DFT results

| Formula | Symmetry | Theory | Mean interlayer d-spacing [angstrom] |
|---|---|---|---|
| Br1 Cl2 Tl1 | Cm, no. 8 | HSE06+D3 | 6.327 |